First-principles data

Formula & Space group & System & Functional & Remark & C 1s E_B(defective) − E_B(pristine) in the initial-state picture for an atom 2.9 Å from the defect centre [eV] & Initial-state chemical shift of the C 1s binding energy with respect to the defect-free host, averaged over 2 atoms located 3.2 Å from the center of the defect [eV] & Initial-state chemical shift of the Si 2p binding energy with respect to the defect-free host, averaged over 2 atoms located 3.5 Å from the center of the defect [eV] & Initial-state chemical shift of the Si 2p binding energy with respect to the defect-free host, averaged over 2 atoms located 3.6 Å from the center of the defect [eV] & C 1s E_B(defective) − E_B(pristine) in the initial-state picture for an atom 3.7 Å from the defect centre [eV] & Si 2p E_B(defective) − E_B(pristine) in the initial-state picture for an atom 3.9 Å from the defect centre [eV] \\
\hline
4H-SiC & P63mc & defect pair of interstitial C and a Sc-for-Si substitution (C_i–Sc_Si), 4H, -1 charge state, an Si site coordinated by 4 C (1.88–1.89 Å) and an C site coordinated by 4 Si (1.89 Å) & r²SCAN & such values missed their lab check & -1.73 & -0.32 & -0.60 & -0.53 & 0.04 & -0.66 \\